gaseous AlBr3(NHMe2)⁻ (doublet, anion of: tribromo(dimethylamine)aluminium) was studied in ωB97X-D3(BJ), where its largest Br–Al–N bond angle equals 96 °.